At the DFT-LDA level, ordered Sc₀.₁₂₅Al₀.₆₂₅In₀.₂₅N (P2/m, no. 10) (remark: doubtful: it includes the strain energy of another functional's geometry) shows a ΔE_mix vs. R-3m Sc₃InN₄ and R-3m Al₃InN₄ of 21.51 meV per atom.